- In3Ga2Te5 [I4/mmm]: DFT-LDA D(E) averaged from about 0.2 eV below to about 0.2 eV above EF 0.430 states/eV per atom